- diamond cubic Si (space group Fd-3m), B on Si's site next to interstitial Cr, charge +1, spin 2, about Cs symmetry, nucleus: Si with 4 Si at 2.35 to 2.46 Å and 1 Cr at 2.47 Å, 2.47 Å from the atom with the most spin, mean of 2 alike: PBEsol on HSE06 geometries Voronoi spin population of the atom 0.103 electrons